Within r²SCAN, an In atom (bonded to 6 O; to 5 O without the defect; 3.68 Å from the defect) at an O vacancy holding one H (charge -1; as H on metal; the missing O was bonded to 2 In and 2 Zn; nearest metals Zn at 2.0 Å, Zn at 2.1 Å, In at 2.1 Å, In at 2.3 Å and In at 3.7 Å) in amorphous In-Ga-Zn-O (In:Ga:Zn = 5:1:6) (remark: not checked against measurements; a learned potential made the glass; metals trap two of the electrons, and in HSE06 such forms are almost never as stable as charge +1; includes a lasting rearrangement of the glass; without the cell's charged background, about 0.2 eV higher per unit of positive charge; with the core hole its sign may differ) is found to have an initial-state In 1s binding-energy shift (relative to its element's mean in the defect-free film) of 0.21 eV and an initial-state In 1s binding-energy shift (relative to the same atom without the defect) of 0.06 eV.
An In atom (bonded to 5 O; 4.00 Å from the defect) at interstitial H (charge -1; as H on metal; nearest metals In at 2.0 Å, In at 2.0 Å, Zn at 2.4 Å, Zn at 2.8 Å and In at 3.6 Å) in amorphous In-Ga-Zn-O (In:Ga:Zn = 5:1:3) was studied in r²SCAN (remark: not checked against measurements; a learned potential made the glass; usually not the lowest form at this charge; without the cell's charged background, about 0.2 eV higher per unit of positive charge; with the core hole its sign may differ), where its initial-state In 1s binding-energy shift (relative to its element's mean in the defect-free film) equals -0.33 eV and its initial-state In 1s binding-energy shift (relative to the same atom without the defect) equals 0.08 eV.
Within r²SCAN, an In atom (with a share of the trapped electrons; neighbours O at 2.17, 2.24, 2.39 and 2.42 Å; nearest metal In at 3.04 Å; 3.83 Å from the defect) at interstitial H (charge -1; as a hydroxyl; nearest metals Ga at 2.4 Å, In at 2.6 Å, In at 2.7 Å, In at 2.8 Å and In at 3.2 Å) in amorphous In-Ga-Zn-O (In:Ga:Zn = 4:1:1) (remark: not checked against measurements; a learned potential made the glass; metals trap two of the electrons, and in HSE06 such forms are almost never as stable as charge +1; includes a lasting rearrangement of the glass; without the cell's charged background, about 0.2 eV higher per unit of positive charge; with the core hole its sign may differ) is found to have an initial-state In 1s binding-energy shift (relative to its element's mean in the defect-free film) of 0.45 eV and an initial-state In 1s binding-energy shift (relative to the same atom without the defect) of 0.41 eV.
Within r²SCAN, an In atom (bonded to 6 O; 3.77 Å from the defect) at an O vacancy (charge +2; the missing O was bonded to 2 Ga and 1 Zn; nearest metals Ga at 1.6 Å, Zn at 1.9 Å, Zn at 2.5 Å, Ga at 2.8 Å and Zn at 3.1 Å) in InGaZnO₄ in the amorphous state (remark: not checked against measurements; a learned potential made the glass; includes a lasting rearrangement of the glass; without the cell's charged background, about 0.2 eV higher per unit of positive charge; with the core hole its sign may differ) is found to have an initial-state In 1s binding-energy shift (relative to its element's mean in the defect-free film) of 0.23 eV and an initial-state In 1s binding-energy shift (relative to the same atom without the defect) of 0.34 eV.
Within r²SCAN, an In atom (bonded to 6 O; 3.78 Å from the defect) at interstitial H (charge -1; as H on metal; nearest metals In at 2.0 Å, In at 2.0 Å, In at 2.8 Å, In at 2.9 Å and In at 3.0 Å) in amorphous In-Ga-Zn-O (In:Ga:Zn = 3:1:1) (remark: not checked against measurements; a learned potential made the glass; usually not the lowest form at this charge; includes a lasting rearrangement of the glass; without the cell's charged background, about 0.2 eV higher per unit of positive charge; with the core hole its sign may differ) is found to have an initial-state In 1s binding-energy shift (relative to its element's mean in the defect-free film) of -0.39 eV and an initial-state In 1s binding-energy shift (relative to the same atom without the defect) of 0.04 eV.
Within r²SCAN, an In atom (bonded to 6 O; 3.84 Å from the defect) at an O vacancy holding two H (charge +2; as one H on metal and a hydroxyl; the missing O was bonded to 2 In and 2 Zn; nearest metals Zn at 1.9 Å, In at 2.2 Å, In at 2.2 Å, Zn at 2.6 Å and Zn at 3.5 Å) in amorphous In-Ga-Zn-O (In:Ga:Zn = 2:1:1) (remark: not checked against measurements; a learned potential made the glass; without the cell's charged background, about 0.2 eV higher per unit of positive charge; with the core hole its sign may differ) is found to have an initial-state In 1s binding-energy shift (relative to its element's mean in the defect-free film) of 0.03 eV and an initial-state In 1s binding-energy shift (relative to the same atom without the defect) of 0.15 eV.
Within r²SCAN, an In atom (bonded to 5 O; 2.71 Å from the defect) at interstitial H (charge +1; as a hydroxyl; nearest metals Ga at 2.4 Å, Zn at 2.5 Å, In at 2.5 Å, Zn at 2.7 Å and In at 2.7 Å) in amorphous In-Ga-Zn-O (In:Ga:Zn = 4:2:3) (remark: not checked against measurements; a learned potential made the glass; without the cell's charged background, about 0.2 eV higher per unit of positive charge; with the core hole its sign may differ) is found to have an initial-state In 1s binding-energy shift (relative to its element's mean in the defect-free film) of -0.11 eV and an initial-state In 1s binding-energy shift (relative to the same atom without the defect) of 0.21 eV.
An In atom (bonded to 5 O; 3.18 Å from the defect) at interstitial H (charge -1; as H on metal; nearest metals Ga at 1.6 Å, Ga at 2.9 Å, Ga at 3.1 Å, In at 3.2 Å and In at 3.2 Å) in amorphous In-Ga-Zn oxide (In:Ga:Zn = 1:4:1) was studied in r²SCAN (remark: not checked against measurements; a learned potential made the glass; usually not the lowest form at this charge; includes a lasting rearrangement of the glass; without the cell's charged background, about 0.2 eV higher per unit of positive charge; with the core hole its sign may differ), where its initial-state In 1s binding-energy shift (relative to its element's mean in the defect-free film) equals 0.34 eV and its initial-state In 1s binding-energy shift (relative to the same atom without the defect) equals 0.12 eV.
An In atom (bonded to 6 O; 3.56 Å from the defect) at interstitial H (charge -1; as H on metal; nearest metals Ga at 1.6 Å, Ga at 2.1 Å, Zn at 2.9 Å, Ga at 3.2 Å and Ga at 3.2 Å) in amorphous In-Ga-Zn-O (In:Ga:Zn = 2:1:2) was studied in r²SCAN (remark: not checked against measurements; a learned potential made the glass; usually not the lowest form at this charge; without the cell's charged background, about 0.2 eV higher per unit of positive charge; with the core hole its sign may differ), where its initial-state In 1s binding-energy shift (relative to its element's mean in the defect-free film) equals 0.04 eV and its initial-state In 1s binding-energy shift (relative to the same atom without the defect) equals -0.03 eV.
Within r²SCAN, an In atom (bonded to 5 O; 2.17 Å from the defect) at an O vacancy (charge +2; the missing O was bonded to 2 In and 1 Ga; nearest metals In at 2.2 Å, In at 2.5 Å, Ga at 3.0 Å, Ga at 3.1 Å and In at 3.3 Å) in amorphous In-Ga-Zn oxide (In:Ga:Zn = 3:1:2) (remark: not checked against measurements; a learned potential made the glass; includes a lasting rearrangement of the glass; without the cell's charged background, about 0.2 eV higher per unit of positive charge; with the core hole its sign may differ) is found to have an initial-state In 1s binding-energy shift (relative to its element's mean in the defect-free film) of 0.44 eV and an initial-state In 1s binding-energy shift (relative to the same atom without the defect) of 0.01 eV.
Within r²SCAN, an In atom (bonded to 6 O; 3.78 Å from the defect) at an O vacancy (charge +2; the missing O was bonded to 2 In and 2 Ga; nearest metals In at 2.2 Å, Ga at 2.4 Å, In at 2.5 Å, Ga at 2.6 Å and Ga at 3.4 Å) in In-Ga-O in the amorphous phase (In:Ga at. ratio 3:1) (remark: not checked against measurements; a learned potential made the glass; includes a lasting rearrangement of the glass; without the cell's charged background, about 0.2 eV higher per unit of positive charge; with the core hole its sign may differ) is found to have an initial-state In 1s binding-energy shift (relative to its element's mean in the defect-free film) of 0.01 eV and an initial-state In 1s binding-energy shift (relative to the same atom without the defect) of 0.35 eV.
Within r²SCAN, an In atom (bonded to 6 O; 3.54 Å from the defect) at interstitial H (charge +1; as a hydroxyl; nearest metals In at 2.6 Å, In at 2.6 Å, In at 2.6 Å, In at 3.1 Å and In at 3.5 Å) in In₂O₃ in the amorphous state (remark: not checked against measurements; a learned potential made the glass; without the cell's charged background, about 0.2 eV higher per unit of positive charge; with the core hole its sign may differ) is found to have an initial-state In 1s binding-energy shift (relative to its element's mean in the defect-free film) of -0.18 eV and an initial-state In 1s binding-energy shift (relative to the same atom without the defect) of -0.01 eV.
An In atom (bonded to 4 O; to 5 O without the defect; 3.84 Å from the defect) at an O vacancy (charge +2; the missing O was bonded to 3 In; nearest metals In at 1.9 Å, In at 2.2 Å, In at 2.6 Å, In at 3.5 Å and In at 3.7 Å) in amorphous In-Ga-Zn-O (In:Ga:Zn = 10:1:1) was studied in r²SCAN (remark: not checked against measurements; a learned potential made the glass; the structure isn't a minimum in HSE06; includes a lasting rearrangement of the glass; without the cell's charged background, about 0.2 eV higher per unit of positive charge; with the core hole its sign may differ), where its initial-state In 1s binding-energy shift (relative to its element's mean in the defect-free film) equals 0.49 eV and its initial-state In 1s binding-energy shift (relative to the same atom without the defect) equals 0.28 eV.
An In atom (bonded to 5 O; 3.30 Å from the defect) at interstitial H (charge -1; as a hydroxyl; nearest metals Zn at 2.6 Å, Ga at 2.6 Å, Ga at 2.7 Å, In at 3.3 Å and In at 3.3 Å) in amorphous In-Ga-Zn oxide (In:Ga:Zn = 1:3:2) was studied in r²SCAN (remark: not checked against measurements; a learned potential made the glass; metals trap two of the electrons, and in HSE06 such forms are almost never as stable as charge +1; without the cell's charged background, about 0.2 eV higher per unit of positive charge; with the core hole its sign may differ), where its initial-state In 1s binding-energy shift (relative to its element's mean in the defect-free film) equals 0.35 eV and its initial-state In 1s binding-energy shift (relative to the same atom without the defect) equals 0.16 eV.
An In atom (bonded to 5 O; 3.69 Å from the defect) at an O vacancy (charge +2; the missing O was bonded to 2 In and 1 Ga; nearest metals Ga at 1.8 Å, In at 2.5 Å, In at 2.6 Å, In at 2.9 Å and In at 3.4 Å) in amorphous In-Ga oxide (In:Ga = 2:1) was studied in r²SCAN (remark: not checked against measurements; a learned potential made the glass; includes a lasting rearrangement of the glass; without the cell's charged background, about 0.2 eV higher per unit of positive charge; with the core hole its sign may differ), where its initial-state In 1s binding-energy shift (relative to its element's mean in the defect-free film) equals -0.67 eV and its initial-state In 1s binding-energy shift (relative to the same atom without the defect) equals 0.00 eV.
Within r²SCAN, an In atom (bonded to 5 O; to 4 O without the defect; 3.89 Å from the defect) at an O vacancy (charge 0; the missing O was bonded to 4 In; nearest metals In at 1.8 Å, In at 2.0 Å, In at 2.8 Å, In at 2.8 Å and In at 3.7 Å) in In-Zn-O in the amorphous phase (In:Zn at. ratio 5:1) (remark: not checked against measurements; a learned potential made the glass; the structure isn't a minimum in HSE06; it may ionize in a larger cell; includes a lasting rearrangement of the glass; with the core hole its sign may differ) is found to have an initial-state In 1s binding-energy shift (relative to its element's mean in the defect-free film) of -0.20 eV and an initial-state In 1s binding-energy shift (relative to the same atom without the defect) of -0.10 eV.
Within r²SCAN, an In atom (bonded to 5 O; 3.87 Å from the defect) at an O vacancy holding one H (charge -1; as H on metal; the missing O was bonded to 4 In; nearest metals In at 2.1 Å, In at 2.3 Å, In at 2.3 Å, In at 2.6 Å and Ga at 3.1 Å) in In-Ga-O in the amorphous phase (In:Ga at. ratio 1:1) (remark: not checked against measurements; a learned potential made the glass; it may ionize in a larger cell; metals trap two of the electrons, and in HSE06 such forms are almost never as stable as charge +1; without the cell's charged background, about 0.2 eV higher per unit of positive charge; with the core hole its sign may differ) is found to have an initial-state In 1s binding-energy shift (relative to its element's mean in the defect-free film) of 0.27 eV and an initial-state In 1s binding-energy shift (relative to the same atom without the defect) of 0.03 eV.